First-principles data

crystal; system; functional; remark; result
alpha-quartz silicon dioxide; germanium-on-silicon substitution (Ge_Si), net spin 0 μB at charge 0 and 1 μB at charge -1; HISS; "the same atoms are lower as another defect; one vibration describes it poorly; from an extrapolated curve; such values missed their lab check"; S (q = -1, from the q = 0 geometry) 79
m-hafnium dioxide; hydrogen–carbon complex (H_i–C_O), on the O site with 3 Hf neighbours at a mean 2.08 Å, net spin 0 μB at charge +3 and 1 μB at charge +2, in a metastable form at charge +3; DD-r²SCAN; "it has rearranged away from the named sites; one charge is never the lowest (negative U); one vibration describes it poorly; from an extrapolated curve; such values missed their lab check"; S (q = +2, from the q = +3 geometry) 100